Q: What does PET-MAD-S 1.6 (machine-learned potential) give for BeZn4S5 (I-4m2)?
A: The shear modulus (Hill average) is 39.24 GPa, the Young's modulus (Hill average) is 101.1 GPa, the elastic constant C11 is 140.4 GPa, the elastic constant C12 is 33.54 GPa, the elastic constant C13 is 63.26 GPa and the elastic constant C33 is 114.5 GPa.

Q: What does DFT-PBEsol give for BeNaSb (P-6m2, no. 187)?
A: The shear modulus (Hill average) is 19.40 GPa, the Young's modulus (Hill average) is 49.26 GPa, the elastic constant C11 is 121.9 GPa, the elastic constant C12 is 34.41 GPa, the elastic constant C13 is 4.08 GPa and the elastic constant C33 is 43.59 GPa.